At the HSE06 on r²SCAN geometries level, zirconium(IV) oxide (ZrO₂) (No. 29) (polar orthorhombic structure, axes b < c < a, in shear on (001) along [010], other stresses relaxed) (remark: the same calculation in r2SCAN missed its lab check) shows an ideal shear strength τ_max (estimated at the strain where the r2SCAN stress peaks) of 7.57 GPa. At the RPBE level, burnt lime (CaO) (No. 225) (in shear on (111) along [11-2], other stresses relaxed) (remark: the same calculation in r2SCAN missed its lab check; in r2SCAN an instability sets in before the peak) shows an ideal shear strength (first maximum of the true stress) of 16.1 GPa. According to HSE06 on r²SCAN geometries, ordered Cd-for-Ga substitution (1 per 8 Ga sites) in gallium monoarsenide (GaAs) (No. 216) (neutral Ga7CdAs8 cell of symmetry F-43m, in shear on (111) along [11-2], other stresses relaxed) (remark: not checked against measurements; a rough estimate, from a coarse k-mesh; earlier instabilities weren't tested) has an ideal shear strength τ_max (estimated at the strain where the r2SCAN stress peaks) of 6.11 GPa. At the DFT-PBEsol level, zirconium(III) nitride (ZrN) (No. 225) (in shear on (110) along [1-10], other stresses relaxed) (remark: the same calculation in r2SCAN missed its lab check; in r2SCAN an instability sets in before the peak) shows an ideal shear strength (first maximum of the true stress) of 27.9 GPa. At the DFT-PBEsol level, AlN (F-43m) (in shear on (111) along [11-2], other stresses relaxed) (remark: the same calculation in r2SCAN missed its lab check) shows an ideal shear strength (first maximum of the true stress) of 10.5 GPa.